First-principles data

ZnCdGaAl3O8 (R3m), +0.75% isotropic strain within the (0001) plane by GGA-PBEsol => wavenumber of the lowest-lying optical phonon at the Brillouin zone centre (negative if imaginary) 146.8 cm^-1
HfZrW2P4 (Pmm2), -2.25% isotropic strain within the (010) plane by r²SCAN (remark: doubtful) => density of states within about 0.2 eV of the Fermi energy 0.115 states/eV per atom